Compound; Symmetry; Theory; Result
CuAu2InO6; C2/c, no. 15; r²SCAN+rVV10; "distance between the nearest copper and oxygen atoms 1.85 Å; distance between the nearest gold and oxygen atoms 1.95 Å; distance between the nearest indium and oxygen atoms 2.18 Å"
trivanadium pentoxide; P-1, no. 2; r²SCAN+U; distance between the nearest vanadium and oxygen atoms 1.74 Å